First-principles data

[HSE06 (relaxed in HSE06) + transition-state theory with r2SCAN prefactors] interstitial H in a-InGaZnO4 cooled at a rate of 270 K ps⁻¹, realization no. 8 of the 168-atom cell (remark: a learned potential made the glass; the activation energy is too high, to judge by measurements): log₁₀(D / cm² s⁻¹) in charge state +1 at 100 °C = -16.3, log₁₀(D / cm² s⁻¹) in charge state +1 at 200 °C = -13.2, log₁₀(D / cm² s⁻¹) in charge state +1 at 300 °C = -11.2, log₁₀(D / cm² s⁻¹) in charge state +1 at 400 °C = -9.8
[r2SCAN+rVV10] F-terminated Si0.5Ge0.5(100)-(2×1) surface with one F per dimer atom, etch step (*Ge)2GeF2 + F2(g) → (*Ge)GeF3 + *GeF (F2 breaking the Ge-Ge back bond; once the site has reacted with 1 F2), A = 1.22 nm² per surface cell (remark: one random arrangement of the alloy): length of the new Ge-F bond in the product (shorter of two) = 1.77 Å, length of the new Ge-F bond in the product (longer of two) = 1.84 Å
[r2SCAN-D4//PBE0-D3(BJ)] gas-phase reaction Fe(dmamp)2 → Fe(dmamp) + dmamp, dmamp: 1-dimethylamino-2-methyl-2-propoxo (remark: not checked against measurements; the functionals disagree widely; a ground state's spin is unsure): bond dissociation enthalpy, ΔH_298 = 427.5 kJ/mol
[ωB97M-V//ωB97X-D3(BJ)] gaseous SnMe3, name: trimethyltin: E(cation, optimized) − E(cation, neutral geometry) = -0.92 eV, anion relaxation energy (E_relaxed − E_neutral geometry) = -0.59 eV
[HSE06-D3(BJ)//r2SCAN+rVV10] H:Si0.75Ge0.25(001)-2×1, reaction H* + H* → H2(g) (recombinative desorption) at neighbouring atoms of two dimers in one row (Si-H and Si-H), lateral cell area of 2.41 nm² (remark: r2SCAN+rVV10 missed its lab check on barriers; one random arrangement of the alloy): reaction barrier = 2.32 eV, activation energy of the reverse reaction starting from the adsorbed products = 0.05 eV, overall barrier height, largest energy difference between any state and a later, higher one, counting desorption = 2.35 eV
[r2SCAN+rVV10] substrate-free HfO2 film with a thickness of 6 cation layers, cut parallel to the (101) plane of the polar Pca21 crystal, c as the polar axis, unpassivated (remark: not checked against measurements; includes the effect of the field from its faces' net charge; it may have no barrier to the lower form; only metastable): slab energy in excess of the bulk crystal divided by the total area of both surfaces = 2.344 J m⁻², energy with respect to the bulk monoclinic (P21/c) phase = 932.1 meV per cation, ΔE above the lowest-energy configuration found for the same film = 32 meV per cation
[optB86b-vdW on r2SCAN geometries] tantalum disilicide (P6222, No. 180), dissolved Zn, Δμ_i ≤ 0 and vacancy E_f ≥ 0 as the only bounds on the rich limits, no limits from other compounds (remark: the same calculation in r2SCAN missed its lab check): activation energy for Si-vacancy-mediated diffusion at equilibrium under Ta-rich conditions, referenced to the most stable site = 2.08 eV, equilibrium activation energy Q for diffusion via Si vacancies in the Si-rich limit, measured from its lowest-energy site = 2.76 eV
[HSE06 on r2SCAN+rVV10 geometries] brookite TiO2 with 2 Mg for Ti and 2 O vacancies in 8 formula units, most stable configuration found, fully relaxed cell, P21 symmetry (remark: not checked against measurements; the brookite cell is partly reconstructed; the brookite cell's phonons weren't tested): theoretical band-gap energy = 4.51 eV